Computed values

At the r²SCAN level, a C substitutional on Si in beta-MoSi2 (remark: this charge state isn't settled) shows a nearest-neighbour C–Si distance, charge state -4 of 1.83 angstrom and an off-centre displacement of the C atom at charge -4 of 1.49 angstrom.
According to GGA-PBEsol, a Σ67 (337) symmetric tilt grain boundary with a [1-10] tilt axis in fcc rhodium (remark: the same calculation in r2SCAN missed its lab check; a lower structure may exist) has a grain boundary formation energy of 1.287 J/m2.
According to HISS + transition-state theory with r2SCAN prefactors, interstitial H in amorphous In-Zn-O with an In/Zn atomic ratio of 1/5 (averaged over samples) (remark: a learned potential made the glass; the activation energy is too high, to judge by measurements) has a base-10 logarithm of the defect diffusivity in cm²/s at 100 °C, Fermi energy at the conduction band edge, with trapping at charge -1 of -17.8, a base-10 logarithm of the defect diffusivity in cm²/s at 200 °C, Fermi energy at the conduction band edge, with trapping at charge -1 of -14.3, a base-10 logarithm of the defect diffusivity in cm²/s at 300 °C, Fermi energy at the conduction band edge, with trapping at charge -1 of -12.1 and a base-10 logarithm of the defect diffusivity in cm²/s at 400 °C, Fermi energy at the conduction band edge, with trapping at charge -1 of -10.5.
According to r²SCAN, polar orthorhombic (Pca21) ZrO2 with N on 3.12% of the anion sites and compensating vacancies on 1.56% of the O sites ((111) film at 0% biaxial strain, Zr32O61N2 cell) (remark: not checked against measurements) has a unit-cell parameter a of 5.281 angstrom, a b-axis lattice constant of 5.083 angstrom and a c lattice parameter of 5.111 angstrom.